DFT results

baddeleyite (zirconium dioxide), substitutional As impurity at the O site, charge +1, on the O site with 3 Zr at 2.05 to 2.16 Å, atom: Zr with 6 O at 2.09 to 2.25 Å and 1 As at 2.54 Å, 2.4 Å from the defect / PBEsol ΔSCF on r²SCAN geometries (remark: such values missed their lab check, which had only other elements; less sure, as charge may have moved towards the hole) / core-level Zr 3d binding-energy shift (relative to the perfect crystal) -0.60 eV